Ni$_{4}$YCa (F-43m) by DFT (r2SCAN) → bulk modulus of elasticity 114 GPa
Ta$_{2}$Ca$_{4}$O$_{9}$ (P-3c1) by DFT (r2SCAN) → B/G 2.27, P-wave velocity V$_{P}$ 6.10 km s⁻¹, sound velocity v$_{T}$ (shear mode) 3.21 km s⁻¹, Debye velocity 3.59 km s⁻¹, Debye temp. 450 K, κ$_{L}$,min 1.2 W/m-K
Ca2Ni3Ge (P63/mmc) by DFT (r2SCAN) → unscreened Drude plasma frequency ħω_p 3.14 eV, smallest principal value of unscreened ħω_p 2.18 eV, lowest bulk plasmon energy 13.46 eV, −Re(ε)/Im(ε) at a wavelength of 633 nm 0.43, percentage of solar radiation absorbed by an opaque slab 41 %, T$_{vis}$ of a 10 nm film 34 %
Li3LuAs2 (P-3m1) by DFT (r2SCAN) → average QTAIM atomic volume of Li 3.5 Å3, average QTAIM atomic volume of Lu 15.4 Å3, average QTAIM atomic volume of As 37.4 Å3
Tl$_{3}$P$_{11}$ (Cm) by r2SCAN+rVV10 → splitting of the top two valence bands 0.88 eV
Sc$_{6}$CoI$_{10}$ (P-1) by r2SCAN+rVV10 → cobalt site moment -0.33 μB
AgRb$_{2}$Cl$_{2}$F$_{2}$ (I4/mmm) by DFT (r2SCAN) → ω$_{p}$ 1.61 eV, rms band velocity at the Fermi level 4.53 ×10⁵ m/s, ρ·λ 88.6 ×10⁻¹⁶ Ω m², minimum plasma frequency 0.28 eV, Drude plasma energy (maximum over directions) 1.96 eV, electrical resistivity times electron mean free path (ρ·λ) for transport along the best axis 59.8 ×10⁻¹⁶ Ω m²
SrBaAsCl (R3m) by r2SCAN+rVV10 → mean atomic volume 33.2 Å^3/atom